r²SCAN+rVV10 gives BCl$_{3}$ on amorphous Si$_{3}$N$_{4}$ with fluorine at 4.3 per nm² and NH at 4.3 per nm² (coverage 0.86 per nm², intact) (remark: one small patch, and a learned potential made the glass; the surface is metastable, as it has a lower form) a closest bonding distance of adsorbate B to surface N of 1.58 Å, a shortest H-bond distance r(H···Cl), surface N-H donor of 2.44 Å and a largest change in d(B–Cl) from the free to the adsorbed molecule of 0.125 Å.